DFT results

Compound & Space group & Case & Functional & Remark & Result \\
\hline
hexagonal ScPtGa & P6̄2m & - & DFT-r2SCAN & - & DOS near EF (about ±0.4 eV) 0.545 states/eV per atom \\
4Ha-tantalum diselenide & - & tantalum-site vanadium (site 1 of 3), 1 of 12 replaced & DFT-PBEsol & - & DOS near EF (about ±0.4 eV) 0.626 states/eV per atom; spin polarization P close to the Fermi level -1.22 %; total magnetic moment per cell 2.425 μ_B; largest atomic spin magnetic moment 1.688 μ_B \\
monoclinic Ta₆MoC₇ & C2/m & - & r2SCAN+SOC & - & DOS near EF (about ±0.4 eV) 0.321 states/eV per atom \\
orthorhombic BaSrZn₄AlSn₃ & I2₁2₁2₁ & - & optB88-vdW & doubtful & DOS near EF (about ±0.4 eV) 0.265 states/eV per atom \\
trigonal RuCoAg₂ & P3̄m1 & - & DFT (LDA) & - & DOS near EF (about ±0.4 eV) 1.069 states/eV per atom; spin polarization P close to the Fermi level -21.41 %; largest atomic spin magnetic moment 1.731 μ_B \\
tetragonal BaMgCu & P4/nmm & neutral copper monovacancy, cell size N_atoms = 24 & HSEsol & - & DOS near EF (about ±0.4 eV) 0.648 states/eV per atom \\
tetragonal HfW₄O₁₂ & I4/mmm & tungsten-site molybdenum, 1 of 16 replaced & rev-vdW-DF2 & - & DOS near EF (about ±0.4 eV) 0.291 states/eV per atom \\
tetragonal HfZrAu₂Ge₄ & P4mm & - & DFT-HSE06 & - & DOS near EF (about ±0.4 eV) 0.348 states/eV per atom \\